Simulation summary

Q: What does r2SCAN give for nitrogen incorporated on the oxygen sublattice in SnLa$_{3}$O$_{2}$ (I4/mmm) (1/10 substitution)?
A: The substitution energy is 2.73 eV.

Task: estimate the r2SCAN result for aluminum incorporated on the nickel sublattice in L12 FeNi$_{3}$ (1/24 substitution).
Answer: substitution energy -0.53 eV